Simulation summary

PBEsol+D3 predicts that the (110) surface of zinc-blende AlAs (F-43m) (6.1 Å film) (remark: doubtful: it includes the strain energy of another functional's geometry) has a surface energy of 1.04 J/m2.

PET-MAD-S 1.6 (machine-learned potential) predicts that sodium zinc antimonide(1 0 0) (P4/nmm, no. 129) (d_slab = 8.8 Å) has a surface energy of 0.45 J/m2.

PET-OMAD-S (machine-learned potential) gives the (11-20) facet of gallium vanadium carbide (GaVC2) (P63mc, no. 186) (d_slab = 5.0 Å) a surface energy of 2.02 J/m2.

DFT-LDA gives ordered PbZr0.5Ti0.5O3(0 1 0) (Amm2, no. 38) (d_slab = 16.0 Å) (remark: doubtful: it includes the strain energy of another functional's geometry) a surface energy of 1.10 J/m2.

PBE+U gives wolframite nickel tungsten oxide(0 0 1) (d_slab = 9.9 Å) (remark: doubtful: it includes the strain energy of another functional's geometry) a surface energy of 1.16 J/m2.

DFT (PBE) gives the (010) surface of NbW2Mo3 (Cmm2) (9.0 Å film) a surface energy of 2.86 J/m2.

BLYP gives β-iron monoboride(0 0 1) (Pnma, no. 62) (d_slab = 8.0 Å) (remark: doubtful: it includes the strain energy of another functional's geometry) a surface energy of 1.94 J/m2.

MACE-MPA-0 (machine-learned potential) gives the (001) surface of monoclinic CoSb2 (P21/c) (8.6 Å film) (remark: doubtful) a surface energy of 0.79 J/m2.

In the lab, SiO2 (amorphous) shows a mean surface energy of 0.26 J/m² (296 K, total surface energy (enthalpy), heat of solution). PET-MAD-S 1.6 (machine-learned potential) gives silicon(IV) oxide(1 0 0) (Pna21, no. 33) (d_slab = 12.7 Å) a surface energy of 2.20 J/m2.

In the lab, Ag (Fm-3m) shows a mean surface energy of 1.14 J/m². WC predicts that hcp metallic silver(11-20) (d_slab = 5.9 Å) (remark: doubtful: it includes the strain energy of another functional's geometry) has a surface energy of 1.14 J/m2.

PET-MAD-S 1.6 (machine-learned potential) predicts that CIn2S(11-20) (R3m, no. 160) (d_slab = 3.8 Å) has a surface energy of 0.72 J/m2.

PET-OMat-S (machine-learned potential) predicts that the (0001) surface of Sr3CrN3 (P63/m) (13.0 Å film) has a surface energy of 0.47 J/m2.

r2SCAN meta-GGA predicts that the (1 0 0) facet of Ni2Cu5 intermetallic (C2/m, no. 12) (d_slab = 8.2 Å) has a surface energy of 2.00 J/m2.

DFT (PBE) predicts that the (10-10) surface of BaSr2O3 (P-3m1) (6.4 Å film) (remark: doubtful: it includes the strain energy of another functional's geometry) has a surface energy of 1.25 J/m2.

WC predicts that the (0 1 0) facet of barium silver tin sulfide (BaAg2SnS4) (I222, no. 23) (d_slab = 7.1 Å) (remark: doubtful: it includes the strain energy of another functional's geometry) has a surface energy of 0.28 J/m2.

DFT (PBEsol) predicts that C5HfSi4(1 0 0) (I-4, no. 82) (d_slab = 7.1 Å) has a surface energy of 3.61 J/m2.